First-principles data

Formula, Case, Method, Remark, Core-level C 1s binding-energy shift (relative to C bonded to N and 3 C in gaseous W(NtBu)2(NMe2)2) [eV]
α-cristobalite SiO2 (101) with silanol number αOH = 4.9 nm⁻² (single silanols), "C atom (in C8H19N2OW; bonded to N and 3 C; one of 2 alike) of the adsorbed product of the step O-W(NtBu)2(NMe2)* + H2O → O-W(NtBu)2(OH)* + HNMe2 (earlier: W(NtBu)2(NMe2)2 binds at O-H and loses NMe2 as HNMe2), surface coverage 0.61 nm⁻²", HSE06 ΔSCF on r2SCAN+rVV10 geometries, not checked against measurements; the product may have lower forms, 0.16